Simulation summary

VMo2N3 (space group Cmc21) by MACE-MPA-0 (machine-learned potential) (remark: without LO-TO splitting) => top optical phonon 577 cm⁻¹
actinium nitride (AcN) (space group P63mc), under biaxial strain of +1.5% in the (0001) plane, other dimensions fixed by DFT-PBEsol (remark: without LO-TO splitting) => top optical phonon 370 cm⁻¹